DFT results

r²SCAN run on Zn2Ir4MgGe in P4/mmm finished: DOS at the Fermi level (SOC included) = 0.25 per eV per atom
r²SCAN run on Ni9Sn2Te in P4/mmm finished: DOS at the Fermi level (SOC included) = 0.63 per eV per atom
r²SCAN run on Sc3Pt2AuIn3 in P-62m finished: DOS at the Fermi level (SOC included) = 0.33 per eV per atom
r²SCAN run on Zn5Pt4Ni in P4/mmm finished: DOS at the Fermi level (SOC included) = 0.24 per eV per atom, E_coh (SOC) = 3.77 eV/atom
r²SCAN run on AlCoU in P-62m finished: DOS at the Fermi level (SOC included) = 0.80 per eV per atom
r²SCAN run on Pd9MnHf2 in P4/mmm finished: DOS at the Fermi level (SOC included) = 0.31 per eV per atom
r²SCAN run on Ga2InAuLa in Imm2 finished: DOS at the Fermi level (SOC included) = 0.26 per eV per atom
r²SCAN run on Ru2VTa3 in Cmmm finished: DOS at the Fermi level (SOC included) = 0.45 per eV per atom, E_coh (SOC) = 6.96 eV/atom
r2SCAN+rVV10 run on PaCe2K3Se6 in C2/m finished: DOS at the Fermi level (SOC included) = 0.63 per eV per atom
r²SCAN run on Ca3Au2Ga9 in Immm finished: DOS at the Fermi level (SOC included) = 0.24 per eV per atom
r²SCAN run on Sn3CaBa4O12 in Im-3m finished: DOS at the Fermi level (SOC included) = 0.50 per eV per atom
r²SCAN run on Cd3Au in P6_3cm finished: DOS at the Fermi level (SOC included) = 0.20 per eV per atom
r²SCAN run on Ca3Pd2Sn7 in Cmmm finished: DOS at the Fermi level (SOC included) = 0.40 per eV per atom
r²SCAN run on SrCu2Sb2 in I4/mmm finished: DOS at the Fermi level (SOC included) = 0.35 per eV per atom
r²SCAN run on Co2ScSb in Fm-3m finished: DOS at the Fermi level (SOC included) = 0.16 per eV per atom
r²SCAN run on SnCuPtPd in F-43m finished: DOS at the Fermi level (SOC included) = 0.38 per eV per atom